Na3Mn2PdO6 (space group C2/m) by PBE+U => largest atomic spin magnetic moment 4.280 μ_B
orthorhombic Ca6SiGeO2 (space group Imm2) by DFT (PBE) => longest Ge–neighbour distance in the first coordination sphere 3.645 Å
tetragonal Pb3HfNb2O9 (space group P4/mmm) by DFT (PBE) => N(E) within ~0.4 eV of EF 0.296 states/eV per atom
Pb2Mg2SeTe3 (space group Pmmm) by MACE-MPA-0 (machine-learned potential) => lowest zone-centre optic mode frequency (negative when imaginary) -130.9 cm⁻¹